DFT results

At the HSEsol level, the (110) surface of CaAg2In (space group Fm-3m) (7.3 Å film) (remark: doubtful: it includes the strain energy of another functional's geometry) shows a surface energy γ of 0.79 J/m2.
At the r2SCAN level, the (100) surface of Zr2Ag3 (space group P4/nmm) (3.5 Å film) shows a surface energy γ of 1.67 J/m2.
According to HSE12, the (1 1 0) facet of orthorhombic NiIrY2 (space group Amm2, orthorhombic) (slab thickness = 8.4 Å) (remark: doubtful: it includes the strain energy of another functional's geometry) has a surface energy γ of 1.20 J/m2.
According to r2SCAN, the (1 0 0) facet of tetragonal SnGaPd2Sr (space group P4/nmm, tetragonal) (slab thickness = 9.2 Å) has a surface energy γ of 0.89 J/m2.
At the PBEsol level, the (0 1 0) facet of artroeite (H2PbAlO2F3) (slab thickness = 11.6 Å) shows a surface energy γ of 0.54 J/m2.
According to PET-OMat-S (machine-learned potential), the (1 1 0) facet of tetragonal Ga5CuTi4 (space group P4/m, tetragonal) (slab thickness = 4.4 Å) has a surface energy γ of 1.79 J/m2.
According to PET-MAD-S 1.6 (machine-learned potential), the (10-10) surface of Rb2LiRhBr6 (space group P-3m1) (6.3 Å film) has a surface energy γ of 0.13 J/m2.
According to vdW-DF-cx, the (10-10) facet of hexagonal In3Pt2Ca3 (space group P-62m, hexagonal) (slab thickness = 6.4 Å) (remark: doubtful: it includes the strain energy of another functional's geometry) has a surface energy γ of 1.05 J/m2.